Simulation summary

| compound | space group | case | theory | result |
|---|---|---|---|---|
| nickel aluminum arsenide Ni₂AlAs | No. 26 | (100)-plane biaxial strain: +3% | PBE | DOS within ~0.2 eV of EF 0.378 states/eV per atom |
| Sc2YAl3O9 | Cmmm | - | PBE | volume per atom 10.0 A^3/atom |
| tungsten molybdenum oxide WMoO₆ | No. 99 | (001)-plane biaxial strain: +1.5% | PET-MAD-S 1.6 (machine-learned potential) | E_strain 7.189 meV/atom; ⟨σ∥⟩ (tension positive) 5.465 GPa |
| Na₂Al₂SiPb | No. 99 | - | PET-OMat-S (machine-learned potential) | single-crystal elastic constant C44 15.58 GPa |